First-principles data

1. HfTa2Ge6 (001) (C222, orthorhombic), 6.8 Å film: r²SCAN mean density of states in a window of roughly ±0.2 eV centred on EF 0.678 states/eV per atom
2. ordered NiP0.5As0.5 (11-20) (P-6m2, hexagonal), 3.5 Å film: rVV10 mean density of states in a window of roughly ±0.2 eV centred on EF 0.516 states/eV per atom
3. face-centered cubic magnesium (311), 9.5 Å film: r²SCAN mean density of states in a window of roughly ±0.2 eV centred on EF 0.486 states/eV per atom
4. La2AuZn (110) (P4/mmm, tetragonal), 8.0 Å film: GGA-PBE mean density of states in a window of roughly ±0.2 eV centred on EF 1.092 states/eV per atom